Computed values

r²SCAN predicts that Rb$_2$BiNpO$_6$ (Fm$\bar{3}$m, #225) has a highest ν$_{NQR}$(O) of 1.17 MHz.
r2SCAN+rVV10 gives Fr$_2$LiLuI$_6$ (Fm$\bar{3}$m, #225) a highest ν$_{NQR}$(I) of 97.3 MHz.
r2SCAN+rVV10 predicts that Fr$_2$KTlBr$_6$ (Fm$\bar{3}$m, #225) has a highest ν$_{NQR}$(Br) of 99.5 MHz.
r2SCAN+U+rVV10 gives LiFeI$_4$ (P$\bar{4}$2c, #112) a highest ν$_{NQR}$(I) of 157 MHz.
r²SCAN gives Ba2LaRhO6 (Fm-3m) a highest ν$_{NQR}$(O) of 1.08 MHz.
r2SCAN+rVV10 predicts that Fr$_2$NaScCl$_6$ (Fm$\bar{3}$m, #225) has a highest ν$_{NQR}$(Cl) of 5.68 MHz.
r²SCAN gives YMgZr$_2$N (P4/mmm, #123) a highest ν$_{NQR}$(Zr) of 20.6 MHz, a nitrogen electric field gradient (V$_{zz}$) of 0.87 ×10²¹ V/m², a N-site field-gradient asymmetry parameter of 0.00, an absolute value of the nuclear quadrupole coupling constant of nitrogen of 0.428 MHz and a highest ν$_{NQR}$(N) of 0.321 MHz.
r2SCAN+U+rVV10 predicts that Rb2LiNiCl6 (P-3m1) has a highest ν$_{NQR}$(Cl) of 16.3 MHz.